TlPd2Li4Ge [P-4m2, no. 115] by DFT (r2SCAN) => optical reflectivity R at 450 nm 42 %, optical reflectivity R at 550 nm 78 %, optical reflectivity R at 633 nm 86 %, optical reflectivity R at 650 nm 87 %
RhAc2Cl [R-3m, no. 166] by r²SCAN+rVV10 => Cl 3p PDOS per atom integrated over occupied states 5.4, band center ε_3p − EF of occupied Cl states -6.30 eV
Ga3CuLa2 [Fmmm, no. 69] by DFT (r2SCAN) => La 5d PDOS per atom integrated over occupied states 2.0, band center ε_5d − EF of occupied La states -1.85 eV, La 4f PDOS per atom integrated over occupied states 0.1, band center ε_4f − EF of occupied La states -1.30 eV, Cu 3d PDOS per atom integrated over occupied states 9.7, band center ε_3d − EF of occupied Cu states -3.00 eV
SnMoV4 [P4/mmm, no. 123] by DFT (r2SCAN) => color coordinate L* 81, redness (a*) 1, b* (CIELAB color) 3, C*ab 3